{"formula": "Ag2Au3Sn2(100) slab", "sg": "C2/m, no. 12", "case": "9.9 Å thick layer", "xc": "DFT-PBEsol", "E_surf [J m⁻²]": 0.64}